Simulation summary

According to LAK, Mo$_2$P$_3$ [P$\bar{6}$m2, No. 187] has a near-Fermi-level density of states (DOS, window half-width ≈ 0.2 eV) of 0.177 states/eV per atom.